DFT results

AcRu2Si2 (#139) by r²SCAN → Im ε_inter at ħω = 0.5 eV 14, Im ε_inter at ħω = 0.75 eV 16, Im ε_inter at ħω = 1 eV 22, Im ε_inter at ħω = 1.25 eV 19, Im ε_inter at ħω = 1.5 eV 13, Im ε_inter at ħω = 2 eV 15
Sr2Zn2GeSi (#187) by r²SCAN → Im ε_inter at ħω = 0.5 eV 5.9, Im ε_inter at ħω = 0.75 eV 0.73, Im ε_inter at ħω = 1 eV 0.30, Im ε_inter at ħω = 1.25 eV 17, Im ε_inter at ħω = 1.5 eV 16, Im ε_inter at ħω = 2 eV 23
ScTi2B6 (#191) by r²SCAN → C_abs/V of a small sphere in water (400–700 nm) 14 μm²/μm³, C_abs/V of a small sphere in water (700–1350 nm) 6.2 μm²/μm³
C12H18N4NiO3 (#2) by r²SCAN+rVV10 → heat of formation -0.26 eV per atom
Gd3CuO6 (#2) by r²SCAN shifted to the HSE06 gap → calculated optical absorption onset relative to Eg 0.42 eV, photon energy at which the direct absorption coefficient reaches 10 μm⁻¹ 2.83 eV, direct absorption coefficient at 589 nm 0.00 per μm, limiting efficiency of a 0.5-micrometre-thick solar cell based on the direct absorption spectrum 9.0 %
Ti3Al2 (#166) by r²SCAN → Ti-3d N(EF) per eV per Ti atom 0.72, Al-3p N(EF) per eV per Al atom 0.13
Bi2ZnO4 (P42/mbc) by r²SCAN → Bi 6s orbital occupancy per atom 1.6, bismuth 6s band centre (filled states only, valence band top at zero) -8.45 eV, Bi 6p orbital occupancy per atom 1.5, bismuth 6p band centre (filled states only, valence band top at zero) -3.31 eV, Zn 3d orbital occupancy per atom 9.9, zinc 3d band centre (filled states only, valence band top at zero) -4.04 eV
Na6HfO5 (#107) by r²SCAN → mean Bader effective charge QB of Na 0.84 e, mean Bader effective charge QB of Hf 2.55 e, mean Bader effective charge QB of O -1.52 e